{"compound": "1,3-cyclohexadiene adsorbed on α-cristobalite SiO2(101) with 4.9 single silanols per nm²", "system": "coverage 0.61 × 10¹⁴ cm⁻², molecular state", "method": "ωB97M-V//r2SCAN+rVV10", "remark": "the same calculation in r2SCAN+rVV10 missed its lab check", "Ead (negative values indicate attraction to the surface) [eV]": -0.59}
{"compound": "trimethylaluminium adsorbed on the Si(111) surface with each topmost Si bonded to a single F", "system": "coverage 0.87 × 10¹⁴ cm⁻², molecular state", "method": "HSE06-D3//r2SCAN+rVV10", "remark": "not checked against measurements; an idealized termination; counts from the monomer, though the vapour can be largely dimers", "Ead (negative values indicate attraction to the surface) [eV]": -0.43}
{"compound": "cyclo[CH2CH2CH2CH2CHCH](ads) on TiN(100), N/Ti-terminated", "method": "RPBE//rev-vdW-DF2", "remark": "the same calculation in rev-vdW-DF2 missed its lab check", "adsorption energy, with more negative values meaning stronger binding [eV]": 0.32, "formation energy ΔEf with respect to gaseous CH4 and H2 [eV]": 6.34}
{"compound": "HNMe2 adsorbed on a free monolayer of WS2", "system": "coverage 0.72 × 10¹⁴ cm⁻², molecular state", "method": "HSE06-D3//r2SCAN+rVV10", "remark": "not checked against measurements", "Ead (negative values indicate attraction to the surface) [eV]": -0.47}
{"compound": "adsorbed Mo(CO)6 on the clean (001) surface of C54-TiSi2", "system": "coverage 0.64 × 10¹⁴ cm⁻², molecular state", "method": "r2SCAN+rVV10", "remark": "not checked against measurements; the thin slab distorts; the surface is metastable, as it has a lower form; at best metastable, as a reacted form is lower in r2SCAN+rVV10", "Ead (negative values indicate attraction to the surface) [eV]": -3.37}
{"compound": "CO adsorbed on the clean Pd(111) surface", "system": "coverage 0.95 × 10¹⁴ cm⁻², molecular state", "method": "RPA@PBEsol//r2SCAN+rVV10", "Ead (negative values indicate attraction to the surface) [eV]": -1.48}
{"compound": "ZrBr3 adsorbed on Si-terminated ZrSi2(021) (axes c < a < b)", "method": "RPBE//rev-vdW-DF2", "remark": "the same calculation in rev-vdW-DF2 missed its lab check", "adsorption energy, with more negative values meaning stronger binding [eV]": -2.03, "reaction energy of formation from solid zirconium, gaseous HBr and gaseous H2 [eV]": -5.00}
{"compound": "CH3C(CH2)OH(ads) on Ru(0001)", "method": "RPBE//rev-vdW-DF2", "remark": "the same calculation in rev-vdW-DF2 missed its lab check", "adsorption energy, with more negative values meaning stronger binding [eV]": -0.27, "ΔEf (vs. CH4(g), H2O(g), H2(g)) [eV]": 3.45}
{"compound": "Rh(111) surface with adsorbed Rh(acac)(CO)2", "system": "acac: acetylacetonate", "method": "optB88-vdW//rev-vdW-DF2", "remark": "the same calculation in rev-vdW-DF2 missed its lab check", "adsorption energy, with more negative values meaning stronger binding [eV]": -3.27, "formation energy taking Rh(s), CH4(g), H2O(g) and H2(g) as the reference states [eV]": 6.08}
{"compound": "atomic Cl adsorbed on Si-terminated TaSi2(10-12)", "method": "RPBE//rev-vdW-DF2", "remark": "the same calculation in rev-vdW-DF2 missed its lab check", "adsorption energy, with more negative values meaning stronger binding [eV]": -3.11, "formation energy ΔEf with respect to gaseous HCl and H2 [eV]": -0.91}
{"compound": "SiHMe3 adsorbed on hydroxylated monoclinic HfO2(-111), with 2.3 terminal OH, 2.3 bridging OH and 2.3 H2O per nm²", "system": "coverage 0.76 per nm², intact", "method": "r2SCAN+rVV10 in VASP", "remark": "not checked against measurements", "Ead (negative values indicate attraction to the surface) [eV]": -0.70}
{"compound": "clean anatase TiO2(101) with adsorbed SF6", "system": "coverage 0.86 × 10¹⁴ cm⁻², molecular state", "method": "r2SCAN+rVV10", "remark": "not checked against measurements", "Ead (negative values indicate attraction to the surface) [eV]": -0.36}
{"compound": "CoCp(CO)2 adsorbed on amorphous Al2O3 with 7.2 F per nm²", "system": "coverage 0.90 per nm², intact", "method": "rev-vdW-DF2//r2SCAN+rVV10", "remark": "not checked against measurements; one small patch, and a learned potential made the glass; the surface is metastable, as it has a lower form; a bond of the surface opens", "Ead (negative values indicate attraction to the surface) [eV]": -1.15}
{"compound": "O2 adsorbed on fluorinated bixbyite Y2O3(111), with 3.1 bridging F per nm²", "system": "coverage 0.52 per nm², intact", "method": "RPBE-D3//r2SCAN+rVV10", "remark": "not checked against measurements", "Ead (negative values indicate attraction to the surface) [eV]": -0.13}
{"compound": "SiH4 adsorbed on Mo(110) precovered with 10.7 O per nm²", "system": "1.12 nm² cell", "method": "RPBE//rev-vdW-DF2", "remark": "the same calculation in rev-vdW-DF2 missed its lab check on clean surfaces; an adsorbed state may be short-lived; it may split as it lands; the layer has a lower arrangement that the search missed", "adsorption energy, with more negative values meaning stronger binding [eV]": -0.10}
{"compound": "adsorbed SiH3N(CH3)2 on tetragonal MoSi2(112) (Si termination, 12.1 O/nm² preadsorbed)", "system": "in-plane cell area 1.24 nm²", "method": "r2SCAN+rVV10//rev-vdW-DF2", "remark": "the same calculation in rev-vdW-DF2 missed its lab check on clean surfaces; the surface itself rearranges; the layer has a lower arrangement that the search missed; may include a further rebuilding of the surface", "adsorption energy, with more negative values meaning stronger binding [eV]": -1.56, "change in E_ads with respect to the pristine surface (positive = less strongly bound) [eV]": -0.18}